* rhombohedral MgZnSe₂ (space group R3̄m, No. 166), -1.2% biaxial strain in the (10-10) plane: SevenNet-l3i5 (machine-learned potential) average volume per atom 20.3 Å³ per atom
* trigonal Ag₂HfP₂ (space group P3̄m1, No. 164): DFT-r2SCAN volumetric mass density 8.255 g/cc, mean nearest-neighbour (NN) spacing 2.579 Å, a 3.970 Å, cell length c 6.724 Å, mean Ag-site bond distance (CN = 4) 2.614 Å